Simulation summary

According to LDA, B2 RuNb (Pm-3m) has a density of states within about 0.2 eV of the Fermi level of 1.489 states/eV per atom and a mean Fermi velocity of 3.533 10⁵ m/s.
At the r2SCAN level, niobium dioxide (I41/amd) ((001) in-plane biaxial strain of -3%) shows a density of states within about 0.2 eV of the Fermi level of 0.192 states/eV per atom.
According to LDA, Co2Ni2GeSi3 (Pm) has a density of states within about 0.2 eV of the Fermi level of 0.364 states/eV per atom.
According to PBE, Li2F (P-3m1) (in the Ag2F lattice) has a density of states within about 0.2 eV of the Fermi level of 0.145 states/eV per atom.
At the PBEsol level, VNbC2 (P-6m2) (biaxially strained by -3% in the (0001) plane, cell otherwise fixed) shows a density of states within about 0.2 eV of the Fermi level of 0.502 states/eV per atom, a mean Fermi velocity of 4.107 10⁵ m/s, an energy relative to the unstrained cell of 43.48 meV/atom and a mean in-plane stress, positive in tension of -24.66 GPa.
At the PBE level, YNbNiZn (Pm) shows a density of states within about 0.2 eV of the Fermi level of 1.029 states/eV per atom and a mean Fermi velocity of 1.892 10⁵ m/s.
According to r2SCAN, HfTi3 (Imm2) (under uniaxial strain of -2.4% in the [100] direction) has a density of states within about 0.2 eV of the Fermi level of 0.884 states/eV per atom and a mean Fermi velocity of 3.064 10⁵ m/s.
According to PBEsol, CoNi2Cu (R3m) has a density of states within about 0.2 eV of the Fermi level of 1.030 states/eV per atom, a mean Fermi velocity of 2.979 10⁵ m/s, a spin polarisation near the Fermi level of -64.01 %, a largest spin moment on one atom of 1.605 μB, a Drude plasma energy (mean over directions) of 6.038 eV and a Drude plasma energy (in the basal plane) of 6.314 eV.